Calculated properties

Crystal & System & Theory & Remark & Desorption rate constant at 200 °C, log10(k/s⁻¹) & Desorption rate constant at 300 °C, log10(k/s⁻¹) & Desorption rate constant at 400 °C, log10(k/s⁻¹) \\
\hline
HF on the θ-CuAl₂(101) surface terminated by Al and Cu & - & detailed balance with unit sticking on RPBE//rev-vdW-DF2 & the same calculation in rev-vdW-DF2 missed its lab check on binding energies & 13.7 & 13.7 & 13.7 \\
HCN adsorbed on Al-terminated D023-ZrAl₃(110) & - & detailed balance with unit sticking on RPBE//rev-vdW-DF2 & the same calculation in rev-vdW-DF2 missed its lab check on binding energies & 5.5 & 7.5 & 8.9 \\
AlH2(N(CH3)2) adsorbed on Al-terminated NiAl(100) & - & detailed balance with unit sticking on rev-vdW-DF2 & this method missed its lab check on binding energies & -13.2 & -7.7 & -3.8 \\
Al(N(CH3)2)2(iPr-amd) adsorbed on Al/Cu-terminated η2-CuAl(001) (axes b < c < a) & iPr-amd: N,N'-diisopropylacetamidinate & detailed balance with unit sticking on optB88-vdW//rev-vdW-DF2 & the same calculation in rev-vdW-DF2 missed its lab check on binding energies & -6.1 & -1.2 & 2.2 \\